Calculated properties

| crystal | case | functional | remark | activation energy for the domain wall to step through the defect (easier direction) [eV] | energy barrier for the domain wall to step through the defect in the harder direction [eV] | ΔE_barrier for the DW to pass the defect, overall, easier direction [eV] | overall energy barrier for the domain wall to pass the defect, harder direction [eV] |
|---|---|---|---|---|---|---|---|
| Gd impurity replacing Hf at the 180° DW on (100) in the polar o-phase (Pca2_1) of HfO₂ | with the tetragonal pattern reversed and the polar layers in register, charge -1, defect at (0, 0, 0) of the non-polar parent's cell, one defect per 51 Å² of wall, wall moving with oxygen crossing the cation plane | HSE06 on r2SCAN+rVV10 geometries | not checked against measurements; uncorrected for its images' field, which can attract the wall | 0.038 | 0.268 | 0.349 | 0.350 |
| O in place of N at the 180° domain wall on (21-30) in wurtzite AlN | an IDB* with a kink every 2½ cells, whose step moves those kinks, at +2% biaxial strain across the polar axis, charge +1, one defect per 82 Å² of wall | r2SCAN+rVV10 | not checked against measurements; uncorrected for its images' field, which can attract the wall | 0.679 | 0.680 | 0.956 | 1.011 |
| Al_Zr–V_O pair at the 180° (010) DW in polar o-phase ZrO₂ (Pca2_1) | with the tetragonal pattern reversed and the polar layers in register, which is locally Pbca, charge +1, defect at (0, 0, 0) and (0.25, -0.25, 0.25) of the non-polar parent's cell, 3-fold O site, one defect per 54 Å² of wall, wall moving with oxygen crossing the cation plane | PBEsol on r2SCAN+rVV10 geometries | not checked against measurements; a lower path may be missing; uncorrected for its images' field, which can attract the wall | 0.761 | 0.872 | 0.888 | 0.888 |
| a proton bound to O at the 180° domain wall on (010) in polar orthorhombic (Pca21) ZrO2 | with the tetragonal pattern reversed and the polar layers in register, which is locally Pbca, charge +1, defect at (0.25, 0.75, 0.25) of the non-polar parent's cell, 3-fold O site, one defect per 54 Å² of wall, wall moving with oxygen crossing the cation plane | r2SCAN on r2SCAN+rVV10 geometries | not checked against measurements; uncorrected for its images' field, which can attract the wall | 0.681 | 0.732 | 0.764 | 0.785 |